Computed values

Formula	Symmetry	Functional	Remark	Result	experiment
Pt2VNiGe2	P-4m2	DFT (PBEsol)	-	density 12.25 g/cm³; mean distance to the nearest neighbour 2.546 Å; lattice constant a 3.765 Å; lattice constant c 6.169 Å; mean distance from the V site to its 12 nearest neighbours 2.637 Å	-
CoZn3	I4/mmm	DFT (PBEsol)	-	density 8.569 g/cm³; mean distance to the nearest neighbour 2.527 Å; lattice constant a 3.574 Å; lattice constant c 7.739 Å; mean distance from the Zn site to its 12 nearest neighbours 2.598 Å	-
Sn5GeC4	Cm	r2SCAN meta-GGA	-	density 6.615 g/cm³; mean distance to the nearest neighbour 2.195 Å; lattice constant a 12.33 Å; lattice constant b 3.616 Å; lattice constant c 9.261 Å; β of the conventional cell 119.7 °	-
Ba2IrN6	Fm-3m	r2SCAN meta-GGA	-	density 6.704 g/cm³; mean distance to the nearest neighbour 2.148 Å; lattice constant a 8.172 Å	-
MgCd3S4	P-4m2	HSE06 hybrid DFT	-	density 4.095 g/cm³; mean distance to the nearest neighbour 2.515 Å; lattice constant a 4.132 Å; lattice constant c 11.63 Å; mean distance from the S site to its 4 nearest neighbours 2.527 Å	-
LaMnAl6	P4/mmm	DFT (PBEsol)	-	density 3.891 g/cm³; mean distance to the nearest neighbour 2.607 Å; lattice constant a 4.216 Å; lattice constant c 8.541 Å; mean distance from the La site to its 16 nearest neighbours 3.397 Å	-
FeMg5Cd	Ama2	DFT (PBEsol)	not the ground state	density 3.448 g/cm³; mean distance to the nearest neighbour 2.727 Å; lattice constant a 9.033 Å; lattice constant b 7.415 Å; lattice constant c 8.334 Å; mean distance from the Mg site to its first shell of neighbours 2.973 Å	-
Hf3TiSe8	R-3m	r²SCAN+D3(BJ)	-	density 6.732 g/cm³; mean distance to the nearest neighbour 2.613 Å; lattice constant a 7.403 Å; lattice constant c 18.94 Å; mean distance from the Se site to its 3 nearest neighbours 2.636 Å	-
NbS2 (niobium disulfide)	C2/m	r²SCAN+D3(BJ)	doubtful: the cell's symmetry or starting geometry may have kept it from a lower structure	density 4.524 g/cm³; mean distance to the nearest neighbour 2.471 Å; lattice constant a 5.830 Å; lattice constant b 3.366 Å; lattice constant c 5.874 Å; β of the conventional cell 90.08 °	NbS2 (phase not stated): density 4.4 g/cm³
AgFe2GaTe4	C2	DFT (PBEsol)	-	density 6.031 g/cm³; mean distance to the nearest neighbour 2.575 Å	-
Nb4Ag3	P6/mmm	r2SCAN meta-GGA	-	density 9.308 g/cm³; mean distance to the nearest neighbour 2.657 Å; lattice constant a 5.245 Å; lattice constant c 5.206 Å; mean distance from the Ag site to its 4 nearest neighbours 2.622 Å	-
Nb6MoPd	Pmmm	r2SCAN meta-GGA	-	density 9.115 g/cm³; mean distance to the nearest neighbour 2.808 Å	-
Ru6CoIr	Pm-3	r2SCAN meta-GGA	-	density 12.94 g/cm³; mean distance to the nearest neighbour 2.441 Å; lattice constant a 4.792 Å; mean distance from the Ir site to its 12 nearest neighbours 2.686 Å	-
Cu2AlInO4	R-3m	HSE06 hybrid DFT	-	density 5.842 g/cm³; mean distance to the nearest neighbour 1.901 Å; lattice constant a 3.078 Å; lattice constant c 69.19 Å; mean distance from the Al site to its 6 nearest neighbours 1.993 Å	-
Lu4Sb3Se	Pmm2	r2SCAN meta-GGA	-	density 8.647 g/cm³; mean distance to the nearest neighbour 3.003 Å; lattice constant a 4.234 Å; lattice constant b 7.078 Å; lattice constant c 7.331 Å; mean distance from the Lu site to its 6 nearest neighbours 3.017 Å	-
Hf3TaSe8	R-3m	r²SCAN+D3(BJ)	-	density 7.538 g/cm³; mean distance to the nearest neighbour 2.625 Å; lattice constant a 7.348 Å; lattice constant c 19.05 Å; mean distance from the Ta site to its 6 nearest neighbours 2.607 Å	-